Compound	Symmetry	System	lab value	Functional	Remark	Result
BaFe$_{2}$Al$_{9}$	P6/mmm, No. 191	-	a = 8.04, c = 3.89 Å (single crystal, X-ray diffraction)	GGA-PBEsol	-	lattice parameter a 7.953 Å; c-axis length 3.917 Å
(001)-oriented iron diantimonide surface	Pnnm, No. 58	4.7 Å thick	-	MACE-MPA-0 (machine-learned potential)	-	surface energy 0.88 J m-2
1T-PtSSe	-	2D sheet, 3-layer	-	PBE+D3(BJ)	-	cleaving energy 0.74 J m-2
rutile hafnium oxide	P4$_{2}$/mnm, No. 136	carbon at the oxygen position (C$_{O}$), substituted fraction x = 1/16	-	GGA-PBEsol	doubtful	highest spin magnetic moment among all atomic sites 0.457 μ_B
K2NaNb3S9	P3m1	-	-	r²SCAN	doubtful: it includes the strain energy of another functional's geometry	formation enthalpy -1.13 eV per atom
SiC$_{7}$	P$\bar{4}$3m, No. 215	-	-	GFN1-xTB (tight binding)	-	calculated widest band gap in the vicinity of the Fermi level 4.644 eV; calculated electronic gap between occupied and empty levels 4.644 eV
LaMnFeIr2As12	P-1	-	-	GGA-PBEsol	doubtful: it includes the strain energy of another functional's geometry	enthalpy of mixing ΔH$_{mix}$ from the C2/m end members LaMn$_{2}$Ir$_{2}$As$_{12}$ and LaFe$_{2}$Ir$_{2}$As$_{12}$ -25.32 meV atom⁻¹
(010)-oriented Ga$_{3}$As$_{2}$Sb surface	Imm2, No. 44	18.8 Å thick	-	GGA-PBE	-	surface energy 0.57 J m-2